Task: estimate the r2SCAN+rVV10 result for the etch step (*O)SiF3 + HCOOH(g) → *OH + SiF3(OCHO)(g) (HCOOH breaking the last Si-O back bond; once the site has reacted with 2 HF) on α-cristobalite SiO2(101) slab terminated by 4.9 single Si–OH groups per nm² of surface (periodic slab with a lateral area of 1.63 nm²) (remark: not checked against measurements).
Answer: reactant adsorption energy (negative if bound) -0.78 eV, energy of reaction for infinitely separated reactants and products 0.54 eV, reaction energy ΔE at the most favourable site found (isolated reactants to isolated products) 0.45 eV, relative energy of the adsorbed product state (separated reactants = 0) -0.18 eV and energy required to desorb the volatile reaction product 0.72 eV